| compound | symmetry | case | method | remark | result |
|---|---|---|---|---|---|
| LuAlH₄F₂ | I4/mmm | - | PBEsol | doubtful | harmonic average of the effective mass of holes over crystal directions 0.653 m0 |
| Na3P | Pm-3m | - | TASK | - | harmonic average of the effective mass of holes over crystal directions 1.845 m0 |
| Bi₄As₂S₃ | P3̄m1 | - | LDA | doubtful: the gap is so narrow that the bands may be inverted | harmonic average of the effective mass of holes over crystal directions 0.122 m0 |
| KAlSe₂ | I4/mcm | under biaxial strain of +2.4% in the (001) plane, other dimensions fixed | HLE17 | - | harmonic average of the effective mass of holes over crystal directions 1.710 m0; 50th-percentile optical transition energy 6.970 eV |
| t-hafnium dioxide | - | uniaxial strain ∥ [110]: +0.8% | r²SCAN | doubtful | harmonic average of the effective mass of holes over crystal directions 1.567 m0 |
| Na₃PTe₄ | Pmn2₁ | - | PBEsol | - | harmonic average of the effective mass of holes over crystal directions 0.608 m0 |
| YBiO₄ | I4₁/amd | under biaxial strain of -0.8% in the (001) plane | r²SCAN | doubtful | harmonic average of the effective mass of holes over crystal directions 0.858 m0 |
| ScBr₂I | C2/m | under biaxial strain of -1.2% in the (001) plane | r²SCAN | doubtful | harmonic average of the effective mass of holes over crystal directions 0.822 m0 |
| Ag3AsSe3 | R3c | -0.75% biaxial strain in the (0001) plane | mBJ | - | harmonic average of the effective mass of holes over crystal directions 0.460 m0 |
| B8 barium monoxide | - | under biaxial strain of -1% in the (101̄0) plane | HSE06 | doubtful: two programs disagree under PBEsol | harmonic average of the effective mass of holes over crystal directions 0.834 m0 |
| Na₂Mg₂AsP | P4̄m2 | - | PBEsol+D3 | - | harmonic average of the effective mass of holes over crystal directions 0.287 m0 |
| K₄Ag₃AuZr₂S₈ | C2 | uniaxial ε_[001] = +1.6%, ε_⊥ = 0 | HSE06 | doubtful | harmonic average of the effective mass of holes over crystal directions 0.748 m0 |
| BaNiF₆ (barium hexafluoronickelate(IV)) | R3̄m | - | r²SCAN | - | harmonic average of the effective mass of holes over crystal directions 4.714 m0 |
| C14H12N2O4 | P-1 | +1.6% biaxial strain in the (001) plane | r²SCAN+rVV10 | doubtful: the cell may not be fully relaxed | harmonic average of the effective mass of holes over crystal directions 3.759 m0 |
| MgHgZnS₃ | P3m1 | - | LDA | - | harmonic average of the effective mass of holes over crystal directions 0.396 m0 |
| TlGaF₆ | R3̄ | under biaxial strain of +1.5% in the (0001) plane | r²SCAN | doubtful | harmonic average of the effective mass of holes over crystal directions 2.842 m0 |
| Ga₄N₃F₃ | Cm | - | WC | doubtful | harmonic average of the effective mass of holes over crystal directions 3.876 m0 |
| BaOsF₆ | R3̄ | - | HSE06 | doubtful | harmonic average of the effective mass of holes over crystal directions 7.933 m0 |
| AuInGeSe2S2 | C2 | +1.6% uniaxial strain along [100], other dimensions held | GLLB-SC | doubtful | harmonic average of the effective mass of holes over crystal directions 0.436 m0 |
| Na₂ZrF₆ (disodium hexafluorozirconate) | P3̄1m | - | r²SCAN | doubtful | harmonic average of the effective mass of holes over crystal directions 8.635 m0 |
| C₂H₈BrN | C2/m | - | LDA | - | harmonic average of the effective mass of holes over crystal directions 1.883 m0 |
| Ca₂CdO₃ | P3̄m1 | - | r²SCAN | - | harmonic average of the effective mass of holes over crystal directions 0.846 m0; Hill shear modulus 66.36 GPa; polycrystalline Young's modulus (Hill) 169.4 GPa; elastic stiffness constant C11 222.8 GPa; elastic stiffness constant C12 82.24 GPa |
| InIrF₆ | R3̄ | - | HSE06 | doubtful | harmonic average of the effective mass of holes over crystal directions 6.199 m0 |
| pyrochlore Bi2Sn2O7 | Fd-3m | - | HLE16 | doubtful | harmonic average of the effective mass of holes over crystal directions 4.708 m0 |